Calculations on an isolated sheet of r-boron nitride (3L) with LDA yield an energy of cleavage of 0.16 J m⁻².